First-principles data

[rev-vdW-DF2] clean Cu(100), ordered monolayer of the thiol C12H23F3S (R-SH → RS* + ½ H2, R = 12,12,12-trifluorododecyl), molecular coverage 3.94 nm⁻², 1 per periodic cell (remark: this kind of calculation missed its lab check; without the metal adatoms that real thiolates bind): monolayer thickness (from the uncoated surface's top atom to the molecules', not counting H) = 13.8 Å
[LAK on r²SCAN geometries] amorphous In-Ga-Zn oxide (In:Ga:Zn = 3:1:2), O vacancy (charge +1; the missing O was bonded to 1 In, 1 Ga and 2 Zn; nearest metals Ga at 1.8 Å, In at 2.0 Å, Zn at 2.6 Å, Zn at 2.8 Å and Zn at 2.9 Å) (remark: not checked against measurements; a learned potential made the glass; the structure isn't a minimum in HSE06; this form is never the stable one in HSE06): standard deviation of the whole ESR pattern from In, Ga and H hyperfine splittings = 98.7 mT, standard deviation of the whole ESR pattern from In, Ga and H hyperfine splittings (without the nucleus that adds most) = 55.7 mT, participation ratio of the spin (as a share of a cell of about 170 atoms) = 0.049
[RPBE//r²SCAN+rVV10] fluorinated β-Ga2O3(010) with 11.6 F/nm², ligand transfer F* + Hacac → acac* + HF, which hands acac to a top Ga atom (originally bonded to 3 F and 2 O), surface area of 1.37 nm² per cell (remark: r2SCAN+rVV10 missed its lab check on barriers; a lower path may exist; the saddle may be that of another motion; the surface is metastable, as it has a lower form): activation barrier (from the adsorbed state) = 0.94 eV, transition-state energy (relative to the separated reactants) = 0.49 eV, reverse barrier (from the adsorbed products) = 0.43 eV, overall barrier (largest rise from any state to a later one, desorption included) = 0.94 eV
[r²SCAN+rVV10] MoO2Cl2 on a (2×2)-O overlayer at hcp hollows on Ru(0001), θ_O = 1/4 ML, undissociated, 0.99 molecules/nm² (remark: not checked against measurements; at best metastable, as a reacted form is lower in r2SCAN+rVV10): adsorption energy (negative if bound) = -2.51 eV
[r2SCAN] diamond-cubic Ge (Fd-3m), Y on Ge's site, charge +1, Y relaxed off the site: distance from Y to Ge (the nearest Ge among the neighbors of Y and of its starting site) = 2.69 Å, distance from Y to Ge (the 2nd nearest Ge among the neighbors of Y and of its starting site) = 2.76 Å, distance from Y to Ge (the 3rd to 4th nearest Ge among the neighbors of Y and of its starting site) = 2.85 Å
[ωB97M-V//ωB97X-D3(BJ)] gaseous GaHI, name: hydridoiodogallium: Ga 4p share of the orbital emptied by vertical ionization = 31 %, Ga 4s share of the orbital emptied by vertical ionization = 25 %, I 5p share of the orbital emptied by vertical ionization = 23 %, H 1s share of the orbital emptied by vertical ionization = 14 %, share of the orbital emptied by vertical ionization that lies outside the free atoms' occupied shells = 7 %, root-mean-square radius of the orbital emptied by vertical ionization = 2.0 Å
[transition-state theory on HSE06-D3(BJ)//r²SCAN+rVV10] otherwise bare Si(001)-(2×1) strained +3.0% in plane, reaction PH2* → PH* + H* (decomposition of an adsorbed fragment; the group's H moves to a surface Si atom that is two bonds from its site, and its P atom bonds to a surface Si atom that is two bonds from its site) at the two atoms of one dimer (Si-PH2 and Si-H), A = 2.51 nm² per surface cell (remark: r2SCAN+rVV10 missed its lab check on barriers; a bare dimer is flat rather than buckled in some state; a spin crossing wasn't calculated; on this stretched face a flat dimer may be lower): log10 of the rate constant of crossing the barrier in s⁻¹ (from the start of the path, 400 °C) = 5.9, log10 of the rate constant of crossing the barrier in s⁻¹ (from the start of the path, 600 °C) = 7.4, log10 of the rate constant of crossing the barrier in s⁻¹ (from the start of the path, 800 °C) = 8.3, log10 of the rate constant of crossing the barrier in s⁻¹ (from the start of the path, 1000 °C) = 9.0
[rev-vdW-DF2 with spin-orbit coupling] 7-layer WSe2 with AbA BcB CaC AbA BcB CaC AbA stacking, stacking listed bottom to top, anions in uppercase (remark: not checked against measurements): valence band maximum relative to the vacuum above (at K) = -5.085 eV, share of the valence band maximum on layer 1 from the bottom = 0.00 %, share of the valence band maximum on layer 2 from the bottom = 0.00 %, share of the valence band maximum on layer 3 from the bottom = 0.00 %, share of the valence band maximum on layer 4 from the bottom = 0.00 %, share of the valence band maximum on layer 5 from the bottom = 0.00 %
[PBEsol ΔSCF on HSE06 geometries] SiO2/4H-SiC stack with (0001) and (000-1) interfaces, added C atom (bonded to 1 C at 1.36 Å and 2 Si at 1.78 Å; 6.1 Å into the 4H-SiC from the interface at the C face (000-1) of 4H-SiC) at interstitial C (charge 0; spin moment 2 μB; 6.1 Å into the 4H-SiC from the interface at the C face (000-1) of 4H-SiC) in a stack (remark: atoms' shifts narrowly missed their lab check; one small model of the interface; the mean of any spin-split line): core-level C 1s binding-energy shift (relative to the mean line inside the 4H-SiC without the defect) = -0.42 eV
[PBEsol] w-ZnO with 12.5% Al and 6.25% compensating vacancies on the cation sublattice, fully relaxed, single Zn39Al6O48 SQS (remark: not checked against measurements): electromechanical coupling kt² = 8.4 %
[transition-state theory on r²SCAN on r²SCAN+rVV10 geometries] amorphous SiO2 (low density), one Ne atom (remark: not checked against measurements; the glass is a bond-switching model; may be far too high, as there is hardly a barrier; uncertain by an order of magnitude or more; a real film may be far more permeable; in some cells the barrier is only a lower bound for its path, or a lower path may be missing, or the top is approximate, as no saddle converged): log10 of the permeability in mol/(m s Pa) (dilute gas, 25 °C, median over 5 cells) = -12.4, log10 of the permeability in mol/(m s Pa) (dilute gas, 200 °C, median over 5 cells) = -12.5, log10 of the permeability in mol/(m s Pa) (dilute gas, 400 °C, median over 5 cells) = -12.5, log10 of the permeability in mol/(m s Pa) (dilute gas, 900 °C, median over 5 cells) = -12.4
[r²SCAN-D4//ωB97X-D3(BJ)] reaction RuOF(g) + e⁻ → RuO⁺(g) + F⁻(g) + e⁻ (remark: not checked against measurements; a ground state's spin is unsure): thermochemical threshold energy at 0 K = 10.35 eV
[PBEsol] gallium- and scandium-doped Pca2_1 Hf0.5Zr0.5O2 with the two dopants on 6.25% and 6.25% of the cation sites respectively and 3.12% of the O sites vacant for charge compensation, fully relaxed, single Hf14Zr14Ga2Sc2O62 SQS (remark: not checked against measurements; a more distorted form of the stress-free polar phase is lower): Hill bulk modulus = 187 GPa, Hill shear modulus = 85 GPa
[PBE0-D3(BJ)//ωB97X-D3(BJ)] dissociative attachment process e + ZrCl2Br2 → Cl⁻ + ZrClBr2 in the gas phase (remark: not checked against measurements): thermochemical threshold energy at 0 K = 1.33 eV
[harmonic transition-state theory on r²SCAN+rVV10//rev-vdW-DF2] reaction MoHCp(CO)3* → MoH(CO)3* + (Cp)* on Mo(110) (remark: the same calculation in rev-vdW-DF2 missed its lab check on barriers; it probably has a faster way to split; only an estimate, as no saddle converged; further bonds break past the saddle): log10 of the forward rate constant in s⁻¹ (200 °C) = -13.9, log10 of the forward rate constant in s⁻¹ (300 °C) = -9.3, log10 of the forward rate constant in s⁻¹ (400 °C) = -6.0, log10 of the backward rate constant in s⁻¹ (300 °C, per site at unit coverages) = -14.0, log10 of the reaction probability per collision from the gas (300 °C) = 0.0
[DD-PBE0] vacant O site in amorphous InGaZnO4 (270 K/ps quench), site-averaged, Fermi level at the conduction band minimum (n-type limit), ½O2 reference (remark: a learned potential made the glass; not checked against measurements; some of its traps are shallow in r2SCAN, and may ionise in a larger cell): formation energy (charge 0) = 3.54 eV